First-principles data

1. 3C-silicon carbide [F-43m, No. 216], scandium at the silicon position (Sc(Si)), μ_tot(q = 0) = 1 μB, μ_tot(q = -1) = 0 μB: HSE06 transition level above valence band (0/-1) 0.55 eV, transition level below conduction band (0/-1) 1.67 eV; vs observed: SiC (6H, P63mc): defect level above the valence band = 0.55 eV (for Sc, acceptor, thermal ionisation energy, one of two values, Hall or admittance spectroscopy); SiC (phase not stated): defect level above the valence band = 0.5 eV (for Sc, acceptor, thermal activation energy at low concentration)